Simulation summary

We ran r2SCAN meta-GGA on CaAu2O4 [I41/a] and found that its E_form is -1.24 eV atom⁻¹.